Calculated properties

scalar-relativistic ωB97M-V gives an isolated neutral He–Ni atom pair (lowest state found, classical two-body scattering using the repulsive portion of V(R), COM collision energy) (remark: not checked against measurements) a σm at 100 eV of 1.11 Å², a σm at 300 eV of 0.546 Å², a σm at 1000 eV of 0.222 Å² and a σm at 3000 eV of 0.0792 Å². ωB97M-V//ωB97X-D3(BJ) predicts that the gas-phase reaction e + TiF2(OH)2 → TiF(OH)2 + F⁺ + 2e (remark: not checked against measurements) has a thermodynamic energy threshold E_thr at 0 K of 23.04 eV. PBEsol on r2SCAN geometries gives the coherent (111) twin boundary in cubic gallium mononitride in F-43m (rotational twin) an electron potential-energy step across the fault, towards the cation face of 0.081 eV. PBEsol ΔSCF on r2SCAN+rVV10 geometries gives a surface O atom (bonded to H and Al, and to C of the adsorbate; 1.4 Å below the adsorbate-free surface's top heavy atom) beside intact adsorbed CH2 on a-Al2O3 functionalized with OH at 7.2 groups/nm² (at a coverage of 0.90/nm²) (remark: one small patch, and a learned potential made the glass; the surface is metastable, as it has a lower form; at best metastable, as a reacted form is lower; a bond of the surface opens) an O 1s core-electron binding energy (CEBE) from the adsorbate-free substrate's vacuum level on a scale anchored to one measured line of 538.24 eV and a binding energy offset of the oxygen 1s photoemission peak from the substrate's own peak of 2.20 eV. harmonic transition-state theory on optB88-vdW//rev-vdW-DF2 predicts that the reaction CH3NH2* → CH2NH2* + H* on Ni(111) (remark: the same calculation in rev-vdW-DF2 missed its lab check on barriers) has a log10(k1/s⁻¹), forward step, T = 200 °C of 3.3, a log10(k1/s⁻¹), forward step, T = 300 °C of 4.9, a log10(k1/s⁻¹), forward step, T = 400 °C of 6.0, a log10 of the reverse rate constant in s⁻¹ at 300 °C, per site at unit coverages of 5.9 and a log₁₀ of the surface reaction probability per collision from the gas phase at 300 °C of -2.0. GGA-PBEsol gives polar orthorhombic (Pca2_1) Hf0.5Zr0.5O2, Y on 6.25% of cation sites, Ce on 3.12% of cation sites, compensating O vacancies on 1.56% of O sites (mechanically free, single Zr15Hf14Y2CeO63 SQS, monodomain, long axis as 1, polarization as 3, sign of P taken from the fluorite reference) (remark: not checked against measurements) a d33 piezoelectric coefficient of -2.2 pm/V, a d31 piezoelectric coefficient of -1.2 pm/V, a d32 piezoelectric coefficient of -2.8 pm/V, a d15 piezoelectric coefficient of -1.6 pm/V, a d24 piezoelectric coefficient of 9.0 pm/V and a d33,f with in-plane substrate clamping, along c of -3.57 pm/V. r2SCAN+rVV10 predicts that AlN:Be,O (layered hexagonal, planarity enforced, Be = 8.33% of cations, O = 8.33% of anions) (fully relaxed, single Al44Be4N44O4 SQS) (remark: not checked against measurements) has a lattice parameter a of 3.261 Å and a unit-cell edge c of 4.134 Å. r2SCAN with HSE06 band edges predicts that interstitial As in rutile GeO2 in P42/mnm (remark: a lower state may be missing; an unsure finite-size correction; the host's gap may be too narrow) has a (3+/1+) defect level above the top of the valence band of 2.99 eV and a (3+/1+) defect level below the bottom of the conduction band of 0.77 eV. RPBE-D3//r2SCAN+rVV10 gives InCl3 on am-SiO2 with a surface OH concentration of 4.1×10¹⁴ cm⁻² (molecular adsorption, coverage 0.69 nm⁻²) (remark: the same calculation in r2SCAN+rVV10 missed its lab check; one small patch, and a learned potential made the glass; counts from the monomer, though the vapour can be largely dimers; the surface is metastable, as it has a lower form) an energy of adsorption, negative when adsorption is favorable of -1.11 eV. B2GP-PLYP-D3(BJ)//ωB97X-D3(BJ) gives the gas-phase dissociation HfEt(NMe2)2 → HfEt(NMe2) + NMe2 (remark: not checked against measurements; the spin-orbit correction may lower a closed shell slightly too much) a bond dissociation energy D_0 of 3.88 eV. ωB97M-V/SMD//B3LYP-D4 predicts that the first transition state in the aqueous cleavage of the Sn-O bond of Sn(OH)3-OSn(OH)3 (a cluster model of SnO2) by NH3 (3 further explicit waters, etchant at 1 mol/L, a path on which the metal first binds the new group; at this point: Sn-N forms) has a WBI of the Sn–O bond to the leaving group of 0.41, an IAO net charge q(Sn) of the central atom of 1.96 e, a leaving-oxygen IAO charge of -0.86 e and a Wiberg bond order of the Sn–N bond being formed of 0.08. PBE0-D3(BJ)/SMD//B3LYP-D4 predicts that the aqueous cleavage of the Ti-N bond of Ti(OH)3-NHTi(OH)3 (a cluster model of the oxidised surface of a nitride of Ti) by two HF (via initial addition of the incoming ligand to the metal, 1 M etchant as a preformed complex, 3 added explicit waters) (remark: this method missed its lab check; rough, as its top isn't a saddle; the metal has fewer neighbors than in many solids, so may react far more easily than its film; the metal may hold too few waters; ωB97M-V's barriers on metals are below measured ones; forms with a further bridge, which can be much lower, were left out) has a maximum Gibbs energy rise from the reactants or any minimum to a later transition state at 25 °C of 38.4 kJ mol⁻¹ and a log10 of the per-bond transition state theory rate in s⁻¹ at 25 °C with 1 M preformed etchant complex of 6.1. rev-vdW-DF2 predicts that the reaction O2* → 2 O* on Ru(0001) precovered with 1.3 chd per nm² (1.59 nm² cell, chd: 1,3-cyclohexadiene) (remark: this method missed its lab check on clean surfaces' barriers; an adsorbed state may be short-lived; the search may have missed a lower arrangement of the layer; the saddle is mainly another motion than the bond's breaking) has an intrinsic activation energy of the surface step, from the adsorbed reactant of 0.01 eV. r2SCAN + transition-state theory with a kT/h prefactor gives a regular Zn-O bond near the interface of amorphous Al2O3 on amorphous InGa3Zn2O8 (1.6 Å into the amorphous InGa3Zn2O8 from interface 1, total charge 0, reaction: Zn-O + H2O → Zn-OH + H-O) (remark: one path at one site in one model; the bonds that change differ from those named; not checked against measurements) a decadic logarithm of the forward rate constant in 1/s, corrected for zero-point energy, at 125 °C of 4.2, a decadic logarithm of the forward rate constant in 1/s, corrected for zero-point energy, at 400 °C of 8.0, a log10 of the backward rate constant in s⁻¹, including ZPE correction, at 125 °C of 8.3 and a log10 of the backward rate constant in s⁻¹, including ZPE correction, at 400 °C of 10.4. rev-vdW-DF2 predicts that an ordered monolayer of the amine C4H11N (R-NH2 → RNH2*, R = butyl) on bare W(110) (3.54 molecules per nm², 1 per cell) (remark: this kind of calculation missed its lab check; such changes were mostly too negative) has a ΔΦ of -2.56 eV. transition-state theory on rev-vdW-DF2//r2SCAN+rVV10 gives the reaction AlMe2(OiPr) → AlMe(OiPr)* + Me* (AlMe2(OiPr) = isopropoxodimethylaluminium) on amorphous HfO2 with 6.7 OH per 100 Å² of surface (in-plane cell area 1.19 nm², pressure of the gas 10 Pa) (remark: this method missed its lab check on sticking probabilities; includes a rearrangement of the surface; one patch of a glass that a learned potential made; the product can fall back, so it assumes a further step that takes 1 s; with estimated vibrations) a log10 of the net rate per site in s⁻¹ at 150 °C, for this reaction in the absence of competing ones of -5.1, a log10 of the net rate per site in s⁻¹ at 250 °C, for this reaction in the absence of competing ones of -4.1, a log10 of the net rate per site in s⁻¹ at 350 °C, for this reaction in the absence of competing ones of -3.5 and a log10 of the net rate per site in s⁻¹ at 450 °C, for this reaction in the absence of competing ones of -4.4.